DFT results

TiV₂Mn (#71) by hybrid DFT (HSE06) => density of states within about 0.4 eV of the Fermi level 0.666 states/eV per atom
LiIrBi₂O₆ (#146) by r2SCAN+rVV10 => density of states within about 0.4 eV of the Fermi level 0.452 states/eV per atom
Sr2AgSn (C2) by optB88-vdW => density of states within about 0.4 eV of the Fermi level 0.743 states/eV per atom
Y₄Hf₃ZrAs₄ (#12) by optB88-vdW => density of states within about 0.4 eV of the Fermi level 0.855 states/eV per atom
Ti₅NbAl₂C₄ (#156) by MS-B86bl => density of states within about 0.4 eV of the Fermi level 0.322 states/eV per atom
In₆P₃NSb₂ (#156) by DFT (PBEsol) => density of states within about 0.4 eV of the Fermi level 0.118 states/eV per atom, shear modulus (Hill average) 23.12 GPa, Young's modulus (Hill average) 61.29 GPa, elastic constant C11 88.39 GPa, elastic constant C12 43.10 GPa, elastic constant C13 37.81 GPa
LaLuAg₂Cu₂Zn₆ (#44) by SOGGA11 => density of states within about 0.4 eV of the Fermi level 0.472 states/eV per atom
Ba₂CoAgC (#123) by HISS => density of states within about 0.4 eV of the Fermi level 0.465 states/eV per atom
B1 CrC by LDA (VWN) => density of states within about 0.4 eV of the Fermi level 1.003 states/eV per atom, spin polarisation near the Fermi level 36.48 %, largest spin moment on one atom 1.041 μB
Cs₂HgBr (#63) by DFT (PBEsol) => density of states within about 0.4 eV of the Fermi level 0.420 states/eV per atom
Ti₄ZrV₃C₄ (#160) by DFT (r2SCAN) => density of states within about 0.4 eV of the Fermi level 0.740 states/eV per atom
V2CN (Amm2) by r2SCAN+rVV10 => density of states within about 0.4 eV of the Fermi level 0.412 states/eV per atom
VCrPt₄ (#47) by hybrid DFT (HSE06) => density of states within about 0.4 eV of the Fermi level 0.551 states/eV per atom, spin polarisation near the Fermi level 31.23 %, largest spin moment on one atom 3.452 μB
LaYIr₂Al (#5) by DFT (r2SCAN) => density of states within about 0.4 eV of the Fermi level 0.573 states/eV per atom
MnMoS₄ (#10) by rVV10 (remark: doubtful) => density of states within about 0.4 eV of the Fermi level 0.517 states/eV per atom, spin polarisation near the Fermi level -9.82 %, highest zone-centre vibration of the computed cell 369.8 cm⁻¹, largest spin moment on one atom 2.244 μB
CaLaCd₂Si₂ (#44) by DFT (PBEsol) => density of states within about 0.4 eV of the Fermi level 0.482 states/eV per atom, highest zone-centre vibration of the computed cell 308.7 cm⁻¹
NiAs-type CoS (#194) by DFT (LDA) => density of states within about 0.4 eV of the Fermi level 0.857 states/eV per atom
InSn₂Te₃ (#12) by DFT (r2SCAN) => density of states within about 0.4 eV of the Fermi level 0.342 states/eV per atom
Ti₄Nb₇Mo (#139) by DFT (r2SCAN) => density of states within about 0.4 eV of the Fermi level 1.519 states/eV per atom
ZrMoS₄ (#59) by rVV10 => density of states within about 0.4 eV of the Fermi level 0.603 states/eV per atom, shear modulus (Hill average) 20.93 GPa, Young's modulus (Hill average) 55.12 GPa, Poisson's ratio (Hill average) 0.317
Ge₂STe₃ (#8) by rVV10 => density of states within about 0.4 eV of the Fermi level 0.471 states/eV per atom, highest zone-centre vibration of the computed cell 340.3 cm⁻¹
Nb5VMo2 (C2) by DFT (LDA) => density of states within about 0.4 eV of the Fermi level 1.047 states/eV per atom
Rh₁₀SnPb (#12), +2% uniaxial strain along [100], other dimensions held by hybrid DFT (HSE06) => density of states within about 0.4 eV of the Fermi level 0.804 states/eV per atom, energy relative to the unstrained cell 5.945 meV/atom, uniaxial stress, positive in tension 6.386 GPa
VAu₅ (#10), +0.75% biaxial strain in the (001) plane by DFT (PBEsol) => density of states within about 0.4 eV of the Fermi level 0.696 states/eV per atom, highest zone-centre vibration of the computed cell 193.1 cm⁻¹, largest spin moment on one atom 2.331 μB, energy relative to the unstrained cell 0.701 meV/atom, mean in-plane stress, positive in tension 0.813 GPa